First-principles data

1. MgCd4S5 [R3m, No. 160], biaxially strained by -3.6% in the (11-20) plane: DFT-r2SCAN (remark: without LO-TO splitting) highest zone-center phonon 386 cm⁻¹